transition-state theory on HSE06-D3(BJ)//r2SCAN+rVV10 predicts that the reaction [C8H17O3P]H* + Ru(EtCp)2 → [C8H17O3P]Ru(EtCp)* + EtCpH (Ru(EtCp)2 = bis(ethylcyclopentadienyl)ruthenium) at a full inhibitor layer of octylphosphonic acid (bound by OctPO3H2 + OH* → PC8H18O3* + H2O; 4.1 per nm²) on a-SiO2 with a surface OH coverage of 4.1 per nm² (1.45 nm² periodic slab, gas held at 10 Pa) (remark: not checked against measurements; from a constrained structure, not a true saddle; one patch of a glass that a learned potential made; the slab has a lower form; with estimated vibrations) has an Arrhenius activation energy referenced to the adsorbed state at 250 °C of 6.00 eV, a common logarithm of the forward reaction rate coefficient (per second, from the adsorbed state) at 250 °C of -46.8 and a log10 of the reactive sticking coefficient at 250 °C of -59.9.
transition-state theory on r2SCAN+rVV10 gives HfCl4 adsorbed on a full inhibitor layer of 3-hexyne (bound by hexyne + H* → C6H11*; 2.8 per nm²) on wurtzite CoO(0001) with 5.7 bridging OH per nm² (a model of native cobalt oxide) (1.40 nm² periodic slab, gas held at 10 Pa) (remark: not checked against measurements; with estimated vibrations) a log10 θ_eq of the intact molecule at 250 °C, neglecting reactions of -9.9.
rev-vdW-DF2//r2SCAN+rVV10 predicts that the reaction Hf(MeCp)2Me(OMe) → Hf(MeCp)2(OMe)* + Me* (Hf(MeCp)2Me(OMe) = methoxo(methyl)bis(methylcyclopentadienyl)hafnium) on a-Al2O3 (F coverage: 7.2 nm⁻²) (2.22 nm² periodic slab model) (remark: not checked against measurements; a structure isn't fully relaxed; one patch of a glass that a learned potential made; the slab has a lower form) has a reaction energy to the adsorbed products, relative to the separated reactants of -1.20 eV.
transition-state theory on r2SCAN+rVV10 gives tricarbonyl(trimethylenemethane)ruthenium adsorbed on a full inhibitor layer of (dimethylamino)trimethylsilane (bound by SiMe3(NMe2) + H* → SiC3H9* + C2H7N; 2.3 per nm²), less one molecule per cell, on rutile SnO2(110) terminated by 4.7 terminal and 4.7 bridging OH groups per nm² (1.29 nm² periodic slab model) (remark: not checked against measurements; sensitive to the slab's thickness; with estimated vibrations) an Arrhenius activation energy E_a,des for desorption of the intact molecule, T = 250 °C of 0.60 eV, a log10 of the pre-exponential for desorption of the adsorbed molecule without reaction, in s⁻¹, at 250 °C of 17.6, a log10 of the molecular desorption rate constant in s⁻¹ at 150 °C of 10.4, a log10 of the molecular desorption rate constant in s⁻¹ at 250 °C of 11.8 and a log10 of the molecular desorption rate constant in s⁻¹ at 350 °C of 12.7.
transition-state theory on r2SCAN+rVV10 gives the reaction HfCp(NMe2)3 → C11H22HfN3* + H* (by C-H scission; HfCp(NMe2)3 = (cyclopentadienyl)tris(dimethylamido)hafnium) at a full inhibitor layer of butyltrihydroxysilane (bound by Si(nBu)(OH)3 → SiC4H11O3* + ½ H2; 5.4 per nm²), less one molecule per cell, on clean (111) facet of Cu (1.48 nm² periodic slab, gas held at 10 Pa) (remark: not checked against measurements; a surface atom is drawn up, over an unknown barrier; from a constrained structure, not a true saddle; the inhibitors move aside, over an unknown barrier; the reference layer relaxed to a lower form; with estimated vibrations) a log10 of the prefactor of the reaction from the adsorbed state in s⁻¹ at 250 °C of 12.7 and a common logarithm of the forward reaction rate coefficient (per second, from the adsorbed state) at 250 °C of -23.9.
optB88-vdW//r2SCAN+rVV10 predicts that the reaction C4H10O3P* + H2 → BuPO3H2 + H* at a full inhibitor layer of butylphosphonic acid (bound by BuPO3H2 → PC4H10O3* + ½ H2; 5.9 per nm²) on bare Mo(110) (1.54 nm² cell) (remark: r2SCAN+rVV10 missed its lab check on layers' densities and losses; a higher saddle may lie on the way; a lower path may exist; other bonds change too) has a transition-state energy referenced to the reactants at infinite separation of 1.25 eV and a largest barrier from a minimum on the path itself of 1.42 eV.
transition-state theory on r2SCAN+rVV10 gives the reaction [C3H5O]* + Hf(NMe2)4 → NMe2* + [C3H5O]Hf(NMe2)3 (Hf(NMe2)4 = tetrakis(dimethylamido)hafnium) at a full inhibitor layer of acetone (bound by acetone → C3H5O* + ½ H2; 4.7 per nm²) on clean (110) facet of W (1.48 nm² periodic slab, gas held at 10 Pa) (remark: not checked against measurements; with estimated vibrations) a log10 of the net turnover frequency in s⁻¹ at 150 °C, neglecting competing reactions of -18.7, a log10 of the net turnover frequency in s⁻¹ at 250 °C, neglecting competing reactions of -16.4 and a log10 of the net turnover frequency in s⁻¹ at 350 °C, neglecting competing reactions of -14.8.
r2SCAN+rVV10 gives the reaction O-H* + ZrCp(NMe2)3 → O-Zr(C5H5)(NMe2)2* + HNMe2 (ZrCp(NMe2)3 = (cyclopentadienyl)tris(dimethylamido)zirconium) at a full inhibitor layer of (dimethylamino)trimethylsilane (bound by SiMe3(NMe2) + H* → SiC3H9* + C2H7N; 2.5 per nm²) on a-HfO2 with a surface OH coverage of 6.7 per nm² (1.19 nm² periodic slab model) (remark: a surface atom is drawn up, over an unknown barrier; an unconfirmed saddle; one patch of a glass that a learned potential made) a Bader net atomic charge of the reacting O at the saddle point of -1.33 e, a Bader net atomic charge of the reacting H at the saddle point of 0.58 e, a Bader net atomic charge of the reacting Zr at the saddle point of 2.36 e and a Bader net atomic charge of the reacting N at the saddle point of -1.23 e.
HSE06-D3(BJ)//r2SCAN+rVV10 gives the reaction Ru(tmm)(CO)3 → Ru(tmm)(CO)2* + CO (Ru(tmm)(CO)3 = tricarbonyl(trimethylenemethane)ruthenium) at a full inhibitor layer of 1,2-ethanedithiol (bound by ethanedithiol + NH2* → C2H5S2* + NH3; 3.4 per nm²), less one molecule per cell, on amorphous Si3N4 with 4.3 NH2 and 4.3 NH per nm² (1.16 nm² cell) (remark: not checked against measurements; its edge-sharing tetrahedra may be unusually reactive; one patch of a glass that a learned potential made; the reference layer relaxed to a lower form; the slab has a lower form) a reaction energy to the adsorbed products, relative to the separated reactants of 0.50 eV and an E(separated products) − E(separated reactants) of 0.71 eV.
r2SCAN+rVV10 gives the reaction [C6H6N]* + HfCl4 → Cl* + [C6H6N]HfCl3 at a full inhibitor layer of aniline (bound by aniline + OH* → C6H6N* + H2O; 3.3 per nm²) on hydroxylated h-La2O3(0001) with 10.0 OH nm⁻² (1.20 nm² periodic slab model) (remark: not checked against measurements; from a constrained structure, not a true saddle; the constraint may raise the top; the products lie above the transition state; the slab has a lower form; the surface has many forms, and lower ones may exist) a transition-state energy referenced to the reactants at infinite separation of -0.49 eV.
transition-state theory on rev-vdW-DF2//r2SCAN+rVV10 gives the reaction [C6H6N]* + Ru(acac)2(CO)2 → [C6H6N]Ru(acac)2(CO)* + CO (Ru(acac)2(CO)2 = bis(acetylacetonato)dicarbonylruthenium) at a full inhibitor layer of aniline (bound by aniline → C6H6N* + ½ H2; 4.5 per nm²) on TiN (100), bare (1.78 nm² periodic slab, gas held at 10 Pa) (remark: not checked against measurements; from a constrained structure, not a true saddle; with estimated vibrations) a common logarithm of the forward reaction rate coefficient (per second, from the adsorbed state) at 250 °C of -50.1.
r2SCAN+rVV10 predicts that the reaction Ru(EtCp)2 → C14H17Ru* + H* (by C-H scission; Ru(EtCp)2 = bis(ethylcyclopentadienyl)ruthenium) at a full inhibitor layer of butanethiol (bound by BuSH → C4H9S* + H*; 2.5 per nm²) on TiC (100), bare (1.21 nm² periodic slab model) (remark: not checked against measurements) has a reaction energy to the adsorbed products, relative to the separated reactants of 0.84 eV.
r2SCAN+rVV10 gives the reaction Co(iPr-amd)2 → C16H33CoN4* + H* (by C-H scission; Co(iPr-amd)2 = bis(N,N'-diisopropylacetamidinato)cobalt) on bare Ru(0001) (1.57 nm² cell) a C–H separation at the saddle point for the bond that breaks of 1.51 Å, a lower bound on ν_imag of the transition state of 1008 1/cm and a ZPE correction to E_TS (reference: separated reactants) of -0.27 eV.
transition-state theory on optB88-vdW//r2SCAN+rVV10 gives the reaction Ru(chd)(cymene·H)* + H2 → Ru(cymene·H)(H2)* + chd on amorphous WO3 with 4.1 OH per nm² (a model of tungsten's native oxide), carrying the product of O-H* + Ru(cymene)(chd) → O-Ru(chd)(cymene·H)* (1.46 nm² cell, gas at 10 Pa) (remark: not checked against measurements; a higher saddle may lie on the way; a lower path may exist; an unconfirmed saddle; from a constrained structure, not a true saddle; one patch of a glass that a learned potential made; with estimated vibrations) a common logarithm of the forward reaction rate coefficient (per second, from the adsorbed state) at 250 °C of 0.3.
optB88-vdW//r2SCAN+rVV10 gives the reaction RuCp2 → Ru(C5H5)* + C5H5* (opening one of the surface's Si-Si bonds; RuCp2 = bis(cyclopentadienyl)ruthenium) on Si(110), with one H on each top Si atom (1.25 nm² cell) (remark: not checked against measurements; the product isn't quite the equation's) a reaction energy to the adsorbed products, relative to the separated reactants of 0.76 eV.
transition-state theory on r2SCAN+rVV10 gives MoCl5 adsorbed on a full inhibitor layer of butanethiol (bound by BuSH + OH* → C4H9S* + H2O; 3.8 per nm²), less one molecule per cell, on non-crystalline RuO2 skin on Ru(0001) carrying 3.8 OH groups per nm² (native oxide of ruthenium, modelled) (1.57 nm² periodic slab model) (remark: not checked against measurements; it binds more strongly between the inhibitors; its electronic state is in doubt; one patch of a glass that a learned potential made; rates may be too high at low temperature; the adsorbed precursor is ionized, so this holds only at about one per cell; the reference layer relaxed to a lower form; with estimated vibrations) an Arrhenius activation energy E_a,des for desorption of the intact molecule, T = 400 °C of 0.97 eV, a log10 of the pre-exponential for desorption of the adsorbed molecule without reaction, in s⁻¹, at 400 °C of 16.8, a log10 of the molecular desorption rate constant in s⁻¹ at 250 °C of 7.5, a log10 of the molecular desorption rate constant in s⁻¹ at 400 °C of 9.6 and a log10 of the molecular desorption rate constant in s⁻¹ at 550 °C of 10.9.
rev-vdW-DF2//r2SCAN+rVV10 gives an inhibitor layer of (dimethylamino)trimethylsilane (bound by SiMe3(NMe2) + H* → SiC3H9* + C2H7N) on Si0.5Ge0.5(100) with OH on each dimer's Si and H on its Ge, on alternate sides of the row (1.22 nm² periodic slab model) (remark: r2SCAN+rVV10 missed its lab check on layers' densities and losses) a reaction energy per newly adsorbed molecule as the surface density rises from 0 to 0.8 molecules/nm² of -0.98 eV.
transition-state theory on r2SCAN+rVV10 gives the reaction Ru(EtCp)* + H2 → RuH* + EtCpH on Cu2O(100) with 5.6 bridging OH per nm² (a model of copper's native oxide), carrying the product of O-H* + Ru(EtCp)(dmpd) → O-Ru(EtCp)* + Hdmpd (1.43 nm² periodic slab, gas held at 10 Pa) (remark: not checked against measurements; a spin crossing wasn't calculated; the precursor's own reaction is doubtful) an Arrhenius activation energy referenced to the adsorbed state at 250 °C of 0.96 eV, a log10 of the prefactor of the reaction from the adsorbed state in s⁻¹ at 250 °C of 10.4, a common logarithm of the forward reaction rate coefficient (per second, from the adsorbed state) at 250 °C of 1.1, a log10(k_rev/s⁻¹) at 250 °C of 5.3 and a log10 of the forward rate per site in s⁻¹ at 250 °C, ignoring the reverse reaction of -6.7.